Within PET-MAD-S 1.6 (machine-learned potential), Cu2FCl (P4/mmm) is found to have a lowest Γ-point phonon frequency excluding acoustic modes (imaginary reported as negative) of -86.42 1/cm. ceria (CeO2) was studied in PET-OMat-S (machine-learned potential), where its lowest Γ-point phonon frequency excluding acoustic modes (imaginary reported as negative) equals 261.7 1/cm. Within PBE, tungsten trioxide (WO3) (Pm-3m, No. 221) (under uniaxial strain of +1% in the [001] direction) is found to have a lowest Γ-point phonon frequency excluding acoustic modes (imaginary reported as negative) of -350.4 1/cm. Within SevenNet-0 (machine-learned potential), tin disulfide (SnS2) (Fd-3m, No. 227) is found to have a lowest Γ-point phonon frequency excluding acoustic modes (imaginary reported as negative) of 45.10 1/cm. aluminum tantalate (AlTaO4) (Cmmm, No. 65) ([100], [001] shear strain component = +1.8%) was studied in PET-OMAD-S (machine-learned potential), where its lowest Γ-point phonon frequency excluding acoustic modes (imaginary reported as negative) equals 107.4 1/cm. Within PBE, ZnHfO3 (R3c, No. 161) is found to have a lowest Γ-point phonon frequency excluding acoustic modes (imaginary reported as negative) of 63.14 1/cm. Within SevenNet-0+D3(BJ) (machine-learned potential), anatase-type SnO2 (I41/amd) is found to have a lowest Γ-point phonon frequency excluding acoustic modes (imaginary reported as negative) of 127.7 1/cm. Pd3Ag3Sn2 (Pmm2, No. 25) was studied in MACE-MPA-0 (machine-learned potential), where its lowest Γ-point phonon frequency excluding acoustic modes (imaginary reported as negative) equals 55.02 1/cm. Within PBEsol, InCu3O2 (R-3m) (+1.2% biaxial strain in the (0001) plane) is found to have a lowest Γ-point phonon frequency excluding acoustic modes (imaginary reported as negative) of 73.72 1/cm. strontium hexaboride (SrB6) (Pm-3m, No. 221) was studied in CHGNet 0.3.0 (machine-learned potential), where its lowest Γ-point phonon frequency excluding acoustic modes (imaginary reported as negative) equals 145.3 1/cm. trigonal tellurium (at 8 gigapascals) was studied in LDA (remark: doubtful), where its lowest Γ-point phonon frequency excluding acoustic modes (imaginary reported as negative) equals -30.89 1/cm. Within PBE+D3(BJ), KCuH3 (I4/mcm, No. 140) (+3% (001) biaxial strain) is found to have a lowest Γ-point phonon frequency excluding acoustic modes (imaginary reported as negative) of 95.89 1/cm. CdZnO2 (P-4m2) was studied in PET-MAD-S 1.6 (machine-learned potential), where its lowest Γ-point phonon frequency excluding acoustic modes (imaginary reported as negative) equals 101.4 1/cm. Within r²SCAN+D3(BJ)-ATM, potassium trisulfide (K2S3) (Cmc21, No. 36) (+1.5% (001) biaxial strain) is found to have a lowest Γ-point phonon frequency excluding acoustic modes (imaginary reported as negative) of 63.44 1/cm, an orientationally averaged electronic relative permittivity εr,∞ of 3.774 and a n_avg (long-wavelength limit, mean over directions) of 1.943. Within PET-OMat-S (machine-learned potential), NaAgO2 (C2/m, No. 12) ([010], [100] shear strain component = +3%) is found to have a lowest Γ-point phonon frequency excluding acoustic modes (imaginary reported as negative) of 117.0 1/cm. Ga2AlP3 (I-4m2, No. 119) (at 8 gigapascals) was studied in PBE, where its lowest Γ-point phonon frequency excluding acoustic modes (imaginary reported as negative) equals 90.58 1/cm, its orientationally averaged electronic relative permittivity εr,∞ equals 9.355 and its n_avg (long-wavelength limit, mean over directions) equals 3.058. Within PET-OMat-S (machine-learned potential), a nanosheet of KBiCl4 is found to have a lowest Γ-point phonon frequency excluding acoustic modes (imaginary reported as negative) of 34.20 1/cm. Within LDA, ordered Si0.5Ge0.5 (Pmma, No. 51) is found to have a lowest Γ-point phonon frequency excluding acoustic modes (imaginary reported as negative) of 94.44 1/cm. Within PBEsol, LaLuAl2O6 (P-3m1, No. 164) is found to have a lowest Γ-point phonon frequency excluding acoustic modes (imaginary reported as negative) of 85.24 1/cm. Within MACE-MPA-0 (machine-learned potential), Zr3GeSn2 (Cm) is found to have a lowest Γ-point phonon frequency excluding acoustic modes (imaginary reported as negative) of 51.18 1/cm. Within EAM (force field), Pd3Ta (I4/mmm, No. 139) (in the unit cell of Pd3Cu) is found to have a lowest Γ-point phonon frequency excluding acoustic modes (imaginary reported as negative) of 146.3 1/cm. ordered Sn0.2Si0.8C (I-4m2, No. 119) (+1.5% biaxial (001) strain at constant perpendicular cell length) was studied in PBE, where its lowest Γ-point phonon frequency excluding acoustic modes (imaginary reported as negative) equals 140.2 1/cm. Y3Sc2N5 (R-3m, No. 166) was studied in PET-OMAD-S+D3(BJ) (machine-learned potential), where its lowest Γ-point phonon frequency excluding acoustic modes (imaginary reported as negative) equals 100.2 1/cm. niobium pentoxide (Nb2O5) (Pmmn, No. 59) was studied in MACE-MPA-0 (machine-learned potential), where its lowest Γ-point phonon frequency excluding acoustic modes (imaginary reported as negative) equals 40.03 1/cm.